Computed values

formula & space group & theory & formation energy [eV per atom] \\
\hline
ScGaSb2 & R3m & r2SCAN+rVV10 & -0.5 \\